Calculated properties

PtCuAl3 [P3m1]
functional: EAM (force field)
remark: doubtful: it relaxed to a cell whose proportions differ from the given one's by over 8%
stiffness matrix element C44: 21.78 GPa

Zr5C2As3 [R-3m]
functional: MACE-MPA-0 (machine-learned potential)
stiffness matrix element C44: 114.9 GPa
Poisson's ratio ν_H in the Hill approximation: 0.261
longitudinal wave velocity of the polycrystalline aggregate: 6.234 km/s
shear sound speed (polycrystalline): 3.545 km/s
Debye temperature Θ_D from the average sound velocity: 454.8 K

BaSrOTe [P4/mmm]
functional: MACE-MPA-0+D3(BJ) (machine-learned potential)
stiffness matrix element C44: 18.15 GPa
Poisson's ratio ν_H in the Hill approximation: 0.226
longitudinal wave velocity of the polycrystalline aggregate: 3.966 km/s
shear sound speed (polycrystalline): 2.361 km/s
Debye temperature Θ_D from the average sound velocity: 248.0 K

Cd8SSe4Te3 [P3m1]
functional: PET-OMAD-S (machine-learned potential)
stiffness matrix element C44: 12.15 GPa

CoPtSi4 [R-3m]
functional: PET-OMat-S (machine-learned potential)
stiffness matrix element C44: 31.78 GPa
Poisson's ratio ν_H in the Hill approximation: 0.374
longitudinal wave velocity of the polycrystalline aggregate: 5.454 km/s
shear sound speed (polycrystalline): 2.447 km/s
Debye temperature Θ_D from the average sound velocity: 336.8 K

ordered SnS1.25Se0.75 [R3m]
functional: MACE-MPA-0 (machine-learned potential)
stiffness matrix element C44: 20.11 GPa
Poisson's ratio ν_H in the Hill approximation: 0.233
longitudinal wave velocity of the polycrystalline aggregate: 3.686 km/s
shear sound speed (polycrystalline): 2.175 km/s
Debye temperature Θ_D from the average sound velocity: 244.1 K

AgTiAl2 [P-6m2]
functional: EAM (force field)
remark: doubtful: it relaxed to a cell whose proportions differ from the given one's by over 8%
stiffness matrix element C44: 15.76 GPa
Poisson's ratio ν_H in the Hill approximation: 0.368
longitudinal wave velocity of the polycrystalline aggregate: 4.910 km/s
shear sound speed (polycrystalline): 2.241 km/s
Debye temperature Θ_D from the average sound velocity: 290.5 K

HfVN2 [P-6m2]
functional: PET-OMat-S (machine-learned potential)
stiffness matrix element C44: 83.53 GPa
Poisson's ratio ν_H in the Hill approximation: 0.302
longitudinal wave velocity of the polycrystalline aggregate: 6.423 km/s
shear sound speed (polycrystalline): 3.420 km/s
Debye temperature Θ_D from the average sound velocity: 526.0 K